Calculated properties

Task: estimate the DFT (PBE) result for MnFePtPd (#99) (remark: not the ground state).
Answer: volume 14.7 Å³/atom

Q: What does MACE-MPA-0 (machine-learned potential) give for MgZnSSe (#156) (+1.2% biaxial strain in the (0001) plane)?
A: The volume is 23.9 Å³/atom.